Calculated properties

| Compound | Method | Remark | E(substitutional Mn) − E(most stable Mn state there) [eV] | Energy of the Mn–vacancy complex on Cu sites above the most stable Mn configuration there [eV] | Excess energy of interstitial or interstitialcy Mn over the most favorable Mn state there [eV] |
|---|---|---|---|---|---|
| Mn transport along the Σ7 symmetric tilt grain boundary of fcc Cu (boundary plane (321), tilt axis [-111]) | GGA-PBEsol | the same calculation in r2SCAN missed its lab check | 0.00 | 0.31 | 0.50 |